- AlPtO4 (#109), S(O) defect (next to 2 Al and 1 Pt), 1 out of 16: N12 N(E) within ~0.4 eV of EF 0.447 states/eV per atom
- RbTiSe2 (C2/c): HSE03 (remark: doubtful) average electron effective mass 1.57 m0
- Pt5Ta, thin (110)-oriented layer, approximately 14 Å thick, {311} in cubic notation, with palladium replacing the outermost platinum: BEEF-vdW work function 5.05 eV
- Al2In3As5 (#12), V(Al)^{0} defect, 30-atom simulation cell, with respect to the elemental phases: PBEsol formation enthalpy 1.87 eV
- ZrO2 (Pca21), In substituting for Zr, 1 in 8: r2SCAN energy of substitution 8.12 eV
- InAl4AsP4 (Imm2): PET-OMat-S (machine-learned potential) E_f -0.52 eV per atom
- MgAg6Bi (P-6m2), neutral Ag vacancy (site 1 of 2), 24-atom cell: PBEsol N(E) within ~0.4 eV of EF 0.338 states/eV per atom
- Pb4SSe2Te (#10), I(Te) defect, 1 out of 4: SevenNet-l3i5 (machine-learned potential) energy of substitution -0.25 eV
- L12 Cu3Pt, Y(Pt) defect, 1 out of 8: r2SCAN N(E) within ~0.4 eV of EF 0.369 states/eV per atom
- L12 InSc3, Sn(In) defect, 1 out of 8: PBEsol energy of substitution -0.66 eV
- Pu2Rh2In (P4/mbm): r2SCAN N(E) within ~0.2 eV of EF 1.230 states/eV per atom, spin polarization around the Fermi energy 65.84 %, maximum atom-resolved spin moment 4.672 μ_B
- Sc2PAs(11-20) surface (#166), t_film = 9.4 Å: HSE06 work function 4.33 eV